crystal, system, functional, remark, result
ligand loss from Al(CH3CH(CH2)CH3)2I* to give Al(CH3CH(CH2)CH3)I* and CH3CH(CH2)CH3* on aluminum/scandium-terminated Al3Sc(111), -, harmonic transition-state theory on rev-vdW-DF2, this method missed its lab check on barriers; an adsorbate has partly split, base-10 logarithm of the forward reaction rate constant in s⁻¹ at 200 °C 5.0; base-10 logarithm of the forward reaction rate constant in s⁻¹ at 300 °C 6.3; base-10 logarithm of the forward reaction rate constant in s⁻¹ at 400 °C 7.2
MoO2Cl* dissociation to MoO2* and Cl* on the Mo/N termination of β-Mo2N(001), -, harmonic transition-state theory on optB88-vdW//rev-vdW-DF2, the same calculation in rev-vdW-DF2 missed its lab check on barriers, "base-10 logarithm of the forward reaction rate constant in s⁻¹ at 200 °C 7.9; base-10 logarithm of the forward reaction rate constant in s⁻¹ at 300 °C 8.8; base-10 logarithm of the forward reaction rate constant in s⁻¹ at 400 °C 9.4; log10 kb (s⁻¹ per site, unit coverages) at 300 °C 5.4"
SiClI2(a) → SiClI(a) + I(a) on NiSi(111)-Ni/Si, -, harmonic transition-state theory on r2SCAN+rVV10//rev-vdW-DF2, the same calculation in rev-vdW-DF2 missed its lab check on barriers, base-10 logarithm of the forward reaction rate constant in s⁻¹ at 200 °C 12.0; base-10 logarithm of the forward reaction rate constant in s⁻¹ at 300 °C 12.1; base-10 logarithm of the forward reaction rate constant in s⁻¹ at 400 °C 12.2
reaction Al(Cp)* → Al* + (Cp)* on Al-terminated RuAl(100), -, harmonic transition-state theory on optB88-vdW//rev-vdW-DF2, the same calculation in rev-vdW-DF2 missed its lab check on barriers; DFT didn't follow the whole path, "base-10 logarithm of the forward reaction rate constant in s⁻¹ at 200 °C 9.3; base-10 logarithm of the forward reaction rate constant in s⁻¹ at 300 °C 9.8; base-10 logarithm of the forward reaction rate constant in s⁻¹ at 400 °C 10.1; log10 kb (s⁻¹ per site, unit coverages) at 300 °C 6.9; log₁₀ of the surface reaction probability per collision from the gas phase at 300 °C 0.0"
CH2NH(ads) → CHNH(ads) + H(ads) on Si-terminated tetragonal MoSi2(112), -, harmonic transition-state theory on optB88-vdW//rev-vdW-DF2, the same calculation in rev-vdW-DF2 missed its lab check on barriers, "base-10 logarithm of the forward reaction rate constant in s⁻¹ at 200 °C 2.0; base-10 logarithm of the forward reaction rate constant in s⁻¹ at 300 °C 3.9; base-10 logarithm of the forward reaction rate constant in s⁻¹ at 400 °C 5.3; log10 kb (s⁻¹ per site, unit coverages) at 300 °C 5.9; log₁₀ of the surface reaction probability per collision from the gas phase at 300 °C 0.0"
elementary step CNH2* + * → CNH* + H* on Ir(111), -, harmonic transition-state theory on r2SCAN+rVV10//rev-vdW-DF2, the same calculation in rev-vdW-DF2 missed its lab check on barriers, "base-10 logarithm of the forward reaction rate constant in s⁻¹ at 200 °C -0.7; base-10 logarithm of the forward reaction rate constant in s⁻¹ at 300 °C 1.5; base-10 logarithm of the forward reaction rate constant in s⁻¹ at 400 °C 3.1; log10 kb (s⁻¹ per site, unit coverages) at 300 °C 3.0"
surface decomposition of CH3CH2CH3* to CH3CH2CH2* + H* on the Si termination of TaSi2(10-12), -, harmonic transition-state theory on rev-vdW-DF2, this method missed its lab check on barriers, "base-10 logarithm of the forward reaction rate constant in s⁻¹ at 200 °C -0.6; base-10 logarithm of the forward reaction rate constant in s⁻¹ at 300 °C 1.5; base-10 logarithm of the forward reaction rate constant in s⁻¹ at 400 °C 3.0; log10 kb (s⁻¹ per site, unit coverages) at 300 °C 0.7; log₁₀ of the surface reaction probability per collision from the gas phase at 300 °C -10.8"
the reaction BH3* → BH2* + H* on Mo(321), -, harmonic transition-state theory on RPBE//rev-vdW-DF2, -, "base-10 logarithm of the forward reaction rate constant in s⁻¹ at 200 °C 13.0; base-10 logarithm of the forward reaction rate constant in s⁻¹ at 300 °C 13.1; base-10 logarithm of the forward reaction rate constant in s⁻¹ at 400 °C 13.1; log10 kb (s⁻¹ per site, unit coverages) at 300 °C 6.6; log₁₀ of the surface reaction probability per collision from the gas phase at 300 °C 0.0"
the reaction Ru(C2H5)Cp(CO)2* + O* → Ru(C2H4)Cp(CO)2* + OH* on Ru(10-15) precovered with 5.9 O per nm², 1.69 nm² cell, harmonic transition-state theory on optB88-vdW//rev-vdW-DF2, "the same calculation in rev-vdW-DF2 missed its lab check on clean surfaces' barriers; the layer rearranges into a higher form than its reference, and a lower one may exist; the search may have missed a lower arrangement of the layer; may be too fast, as any rise to the separated fragments isn't counted", "lg(kf/s⁻¹) at 200 °C, site-normalised, unit coverages -6.3; lg(kf/s⁻¹) at 300 °C, site-normalised, unit coverages -2.9; lg(kf/s⁻¹) at 400 °C, site-normalised, unit coverages -0.5"
elementary step AlF3* + * → AlF2* + F* on Rh(111), -, harmonic transition-state theory on optB88-vdW//rev-vdW-DF2, the same calculation in rev-vdW-DF2 missed its lab check on barriers, "base-10 logarithm of the forward reaction rate constant in s⁻¹ at 200 °C 0.7; base-10 logarithm of the forward reaction rate constant in s⁻¹ at 300 °C 2.9; base-10 logarithm of the forward reaction rate constant in s⁻¹ at 400 °C 4.4; log10 kb (s⁻¹ per site, unit coverages) at 300 °C 11.8; log₁₀ of the surface reaction probability per collision from the gas phase at 300 °C -2.0"
reaction Hf(N(CH3)2)(NH3)* → Hf(HN(CH3)2)(NH2)* on Hf/N-terminated HfN(100), -, harmonic transition-state theory on optB88-vdW//rev-vdW-DF2, the same calculation in rev-vdW-DF2 missed its lab check on barriers; the program warned about an electronic state; further bonds break past the saddle, base-10 logarithm of the forward reaction rate constant in s⁻¹ at 200 °C 1.4; base-10 logarithm of the forward reaction rate constant in s⁻¹ at 300 °C 3.2; base-10 logarithm of the forward reaction rate constant in s⁻¹ at 400 °C 4.5; log10 of the reverse rate constant in s⁻¹ at 300 °C 3.0
"surface reaction SiFCH3_ads → CH3_ads + SiF_ads on CoSi2(111), Si termination", -, harmonic transition-state theory on r2SCAN+rVV10//rev-vdW-DF2, the same calculation in rev-vdW-DF2 missed its lab check on barriers, "base-10 logarithm of the forward reaction rate constant in s⁻¹ at 200 °C -2.0; base-10 logarithm of the forward reaction rate constant in s⁻¹ at 300 °C 0.5; base-10 logarithm of the forward reaction rate constant in s⁻¹ at 400 °C 2.3; log10 kb (s⁻¹ per site, unit coverages) at 300 °C 0.4"
elementary step CH3NCH2O* + * → CH3NCH2* + O* on Cu(111), -, harmonic transition-state theory on r2SCAN+rVV10//rev-vdW-DF2, the same calculation in rev-vdW-DF2 missed its lab check on barriers, "base-10 logarithm of the forward reaction rate constant in s⁻¹ at 200 °C 6.7; base-10 logarithm of the forward reaction rate constant in s⁻¹ at 300 °C 7.9; base-10 logarithm of the forward reaction rate constant in s⁻¹ at 400 °C 8.8; log10 kb (s⁻¹ per site, unit coverages) at 300 °C 8.6"
Ir(CH2CHCH)(a) → Ir(a) + CH2CHCH(a) on the IrAl(110) surface terminated by both Al and Ir, -, harmonic transition-state theory on rev-vdW-DF2, this method missed its lab check on barriers, "base-10 logarithm of the forward reaction rate constant in s⁻¹ at 200 °C 0.3; base-10 logarithm of the forward reaction rate constant in s⁻¹ at 300 °C 2.6; base-10 logarithm of the forward reaction rate constant in s⁻¹ at 400 °C 4.2; log10 kb (s⁻¹ per site, unit coverages) at 300 °C 10.1"
the reaction HCN* → CN* + H* on Si-terminated PtSi(011) (axes b < a < c), -, harmonic transition-state theory on RPBE//rev-vdW-DF2, the saddle is mainly another motion than the bond's breaking, "base-10 logarithm of the forward reaction rate constant in s⁻¹ at 200 °C 6.0; base-10 logarithm of the forward reaction rate constant in s⁻¹ at 300 °C 7.5; base-10 logarithm of the forward reaction rate constant in s⁻¹ at 400 °C 8.5; log10 kb (s⁻¹ per site, unit coverages) at 300 °C 0.8; log₁₀ of the surface reaction probability per collision from the gas phase at 300 °C -3.1"
"cleavage of iodine from surface-bound Al(C2H5)2I, with Al(C2H5)2 and I both staying adsorbed, on θ-CuAl2(001) terminated by aluminum", -, harmonic transition-state theory on optB88-vdW//rev-vdW-DF2, the same calculation in rev-vdW-DF2 missed its lab check on barriers, "base-10 logarithm of the forward reaction rate constant in s⁻¹ at 200 °C 9.5; base-10 logarithm of the forward reaction rate constant in s⁻¹ at 300 °C 10.1; base-10 logarithm of the forward reaction rate constant in s⁻¹ at 400 °C 10.6; log10 kb (s⁻¹ per site, unit coverages) at 300 °C 13.1; log₁₀ of the surface reaction probability per collision from the gas phase at 300 °C 0.0"